First-principles data

When Au2Ag8InSb [C2/m] is calculated with PET-MAD-S 1.6 (machine-learned potential), the lowest optical phonon at the zone centre (negative if imaginary) is 52.51 cm⁻¹.

When MnRuAuAl [F-43m] is calculated with DFT (LDA), the theoretical band gap is 0.00 eV.

When TaNb₂Sb₃ [Imm2, #44] is calculated with SevenNet-l3i5+D3(BJ) (machine-learned potential), the shear modulus (Hill average) is 26.22 GPa, the Young's modulus (Hill average) is 73.56 GPa, the Poisson's ratio (Hill average) is 0.403, the longitudinal speed of sound in a polycrystal is 4.034 km/s, the transverse speed of sound in a polycrystal is 1.627 km/s and the elastic Debye temperature is 200.6 K.

We ran DFT-r2SCAN on VMo [Imma, #74] and found that its density of states within about 0.2 eV of the Fermi level is 0.706 states/eV per atom, its mean Fermi velocity is 5.052 10⁵ m/s, its Drude plasma energy (mean over directions) is 6.485 eV and its resistivity times mean free path, ρλ (mean over directions) is 7.462 10⁻¹⁶ Ω m².

We ran optB88-vdW on MgFe2O3 [C2/m] (at 3 GPa) (remark: not the ground state) and found that its density of states within about 0.4 eV of the Fermi level is 0.657 states/eV per atom and its largest spin moment on one atom is 3.391 μB.

We ran DFT-HSE06 on Sc2Zr2Cd [I4/mmm] and found that its theoretical band gap is 0.00 eV.

We ran r²SCAN+D3(BJ) on K₂SnH₆ [P3̄m1, #164] and found that its mean electron mass is 0.40 electron masses.

We ran DFT-r2SCAN on La₆IrO₁₂ [R3̄, #148] (ε_[0001] = +2.4%, uniaxial) and found that its volume is 16.2 Å³ per atom.

We ran DFT (LDA) on KLiS [P4/nmm, #129] and found that its theoretical band gap is 2.85 eV.

When RbH2PO3S [Cm] is calculated with DFT-PBEsol, the energy of formation is -1.60 eV per atom.

When ordered Na₀.₅K₀.₅H [R3m, #160] is calculated with DFT-r2SCAN, the energy of formation is -0.20 eV per atom.

We ran DFT-HSE06 on SrRu₂Ga₃ [P6/mmm, #191] (remark: without LO-TO splitting) and found that its top optical phonon is 249 cm⁻¹.

We ran DFT-HSE06 on Fr₂Li₃I₂Br₃ [C2/m, #12] and found that its volume is 36.1 Å³ per atom.

We ran DFT-r2SCAN on ordered TiAuIn₁.₅Ga₀.₅ [Fmmm, #69] and found that its volume is 18.4 Å³ per atom.

When Ta₂Pb [I4/mmm, #139] (-3.6% (110) biaxial strain) is calculated with MS2, the volume is 18.4 Å³ per atom.

We ran PET-OMat-S (machine-learned potential) on D019 MoCo₃ and found that its lowest optical phonon at the zone centre (negative if imaginary) is 131.2 cm⁻¹.

We ran DFT-r2SCAN on BaSrCdF₆ [Imm2, #44] and found that its lattice constant a is 4.114 Å, its lattice constant b is 5.837 Å, its lattice constant c is 12.14 Å, its density is 5.142 g/cm³ and its mean distance to the nearest neighbour is 2.417 Å.

When Mn₃Pb [Fm3̄m, #225] is calculated with r²SCAN+rVV10 (remark: not the ground state), the volume is 17.5 Å³ per atom.

We ran DFT-HSE06 on ordered Si₀.₅Ge₀.₅ [P3m1, #156] (+3% (0001) biaxial strain) and found that its theoretical band gap is 0.64 eV. Experiment gives Si0.5Ge0.5 (alloy, amorphous) an optical gap of 1.43 eV (film, hydrogenated a-Si,Ge:H, about 50 at.% Ge, magnetron sputtered, Tauc plot).

We ran DFT-r2SCAN on La₂NiN₂ [I4/mmm, #139] and found that its lowest optical phonon at the zone centre (negative if imaginary) is 107.2 cm⁻¹.

When In₇N₃As₃Sb [Imm2, #44] (under uniaxial strain of -2.4% in the [001] direction, other dimensions fixed) is calculated with DFT-PBEsol (remark: without LO-TO splitting), the top optical phonon is 501 cm⁻¹.

When TiIrRhSn [I4̄m2, #119] is calculated with AM05 (remark: doubtful: the average over energy may be far from the value at the Fermi level itself, and can even change the other way), the density of states within about 0.2 eV of the Fermi level is 0.457 states/eV per atom and the mean Fermi velocity is 2.492 10⁵ m/s.

We ran DFT (LDA) on NiAlAs [F4̄3m, #216] and found that its lowest optical phonon at the zone centre (negative if imaginary) is 204.2 cm⁻¹.

When La₂O₃ [R3̄c, #167] is calculated with SCAN+rVV10 (remark: doubtful: it includes the strain energy of another functional's geometry), the energy relative to the P-3m1 structure is 58.88 meV/atom.

When MnAu₅ [P6̄2m, #189] (+4.5% [0001]/[11̄00] shear strain) is calculated with PBEsol+DMFT, the theoretical band gap is 0.00 eV.

When BaScTe₃ [C2/m, #12] is calculated with DFT-PBEsol (remark: doubtful), the static permittivity is 25.1.

When Co₇In [Fm3̄m, #225] is calculated with DFT (LDA), the elastic constant C44 is 134.8 GPa, the largest spin moment on one atom is 1.368 μB, the Poisson's ratio (Hill average) is 0.322, the longitudinal speed of sound in a polycrystal is 5.939 km/s, the transverse speed of sound in a polycrystal is 3.045 km/s and the elastic Debye temperature is 456.0 K.

When ordered In₀.₈Ga₀.₂P₀.₆Sb₀.₄ [R3m, #160] (P = 8 GPa) is calculated with DFT-r2SCAN, the lattice constant a is 4.126 Å, the lattice constant c is 51.45 Å, the density is 5.684 g/cm³, the mean distance to the nearest neighbour is 2.498 Å, the shortest distance from Sb to its first shell of neighbours is 2.556 Å and the longest distance from Sb to its first shell of neighbours is 2.711 Å.

We ran DFT-HSE06 on AuRhS₂ [R3̄m, #166] and found that its lattice constant a is 3.552 Å, its lattice constant c is 20.79 Å, its density is 7.981 g/cm³ and its mean distance to the nearest neighbour is 2.315 Å.

We ran DFT-r2SCAN on ZrHf₂Ru₃ [P4/mmm, #123] and found that its volume is 17.0 Å³ per atom.

We ran SCAN+rVV10 on ordered Sn₀.₈₇₅Si₀.₁₂₅ [I4̄2m, #121] and found that its density of states within about 0.2 eV of the Fermi level is 0.468 states/eV per atom.

When W2O2Cl3F3 [Pm] is calculated with DFT (LDA) (remark: doubtful: it includes the strain energy of another functional's geometry), the energy of mixing from WOF3 and WOCl3 in the Cmcm structure is -34.80 meV/atom.